Calculated properties

Calculations on o-MAX TiMo$_{2}$AlC$_{2}$ with r2SCAN yield a Δa/a$_{0}$ in percent at a ΔV/V$_{0}$ of 1% of 0.32 and a percentage lattice strain Δc/c at 1% volume dilatation of 0.35.

Calculations on p-type carriers in gamma-Sr$_{2}$GeSe$_{4}$ with r2SCAN + SOC yield a 900 K Seebeck coefficient when doped to 1e+18 carriers per cubic centimeter of 748 μV K⁻¹, a 900 K Seebeck coefficient when doped to 1e+19 carriers per cubic centimeter of 550 μV K⁻¹, a 900 K Seebeck coefficient when doped to 1e+20 carriers per cubic centimeter of 352 μV K⁻¹ and a 900 K Seebeck coefficient when doped to 1e+21 carriers per cubic centimeter of 160 μV K⁻¹.

Calculations on CuTaF6 (R-3) with r2SCAN yield a high-frequency dielectric constant ε$_{∞}$ of 3.89, an ionic permittivity of 4.23, a refractive index (RI) of 1.97, a birefringence magnitude of 0.108, a sub-bandgap reflectance of 0.107 and an electronic polarizability of 13.1 Å³ per formula unit.

With r2SCAN + SOC, we obtain for ZrAl$_{8}$C$_{7}$ (R-3m, No. 166) (remark: The undoped crystal's own electrons and holes change the coefficient by 10 μV/K or more up to 10²⁰ per cm³ at 300 K, up to 10²¹ at 600 K and up to 10²¹ at 900 K, and the second set's often at heavier doping and lower temperature too. Those values, of which some even have their sign reversed, hang on the overlap, and on giving electrons and holes the same relaxation time. r2SCAN can close a real gap. HSE06 gives these bands a gap of 0.30 eV) a thermoelectric power of the undoped crystal parallel to the a axis at 300 K of -77 μV K⁻¹, a thermoelectric power of the undoped crystal parallel to the a axis at 600 K of -72 μV K⁻¹ and a thermoelectric power of the undoped crystal parallel to the a axis at 900 K of -65 μV K⁻¹.

With r2SCAN and HSE06, we obtain for Ba3DyRu2O9 (P63/mmc) a centre of the most intense infrared absorption band of 604 cm⁻¹, an I$_{IR}$ of the strongest band of 4354 km/mol, a total IR intensity of 16722 km/mol and an ω$_{LO}$,max of 737 cm⁻¹.

With r2SCAN, we obtain for RbC$_{2}$O$_{2}$ (C2/m, No. 12) a one-dimensional r.m.s. amplitude of vibration of rubidium atoms at 298 K of 0.159 Å, a one-dimensional r.m.s. amplitude of vibration of carbon atoms at 298 K of 0.144 Å and a one-dimensional r.m.s. amplitude of vibration of oxygen atoms at 298 K of 0.170 Å.

With r2SCAN + SOC, we obtain for p-type carriers in Tl$_{2}$Sr(SeO$_{4}$)$_{2}$ (R-3m, No. 166) a 900 K Seebeck coefficient when doped to 1e+18 carriers per cubic centimeter of 864 μV K⁻¹, a 900 K Seebeck coefficient when doped to 1e+19 carriers per cubic centimeter of 666 μV K⁻¹, a 900 K Seebeck coefficient when doped to 1e+20 carriers per cubic centimeter of 467 μV K⁻¹ and a 900 K Seebeck coefficient when doped to 1e+21 carriers per cubic centimeter of 267 μV K⁻¹.

Calculations on AgCuSc$_{2}$O$_{4}$ (P-6m2, No. 187) with r2SCAN yield a high-frequency dielectric constant ε$_{∞}$ of 5.46, an ionic permittivity of 6.89, a refractive index (RI) of 2.34, a birefringence magnitude of 0.128, a sub-bandgap reflectance of 0.161 and an electronic polarizability of 15.1 Å³ per formula unit.